## monolayer α-In₂Se₃, biaxial strain ε = -1%, uniform polarization switching, fixed cell
r2SCAN+rVV10 results
remark: not checked against measurements; rough
barrier out of a deeper well on the path: 42 meV per 5-atom cell

## α-In₂Se₃-type In₂S₃ monolayer, biaxial strain ε = -4%, uniform polarization switching, fixed cell
r2SCAN+rVV10 results
remark: not checked against measurements; rough
barrier out of a deeper well on the path: 149 meV per 5-atom cell